Simulation summary

* RhCo4Al5 (P4/mmm): PBEsol lowest zone-centre optic mode frequency (negative when imaginary) 98.79 cm-1
* Ca3MgO4 (P4/mmm), neutral O vacancy defect (next to 2 Ca and 4 Mg), 32-atom host supercell, chemical potentials taken from the elemental phases: LDA (remark: doubtful: it includes the strain energy of another functional's geometry) energy of formation 6.70 eV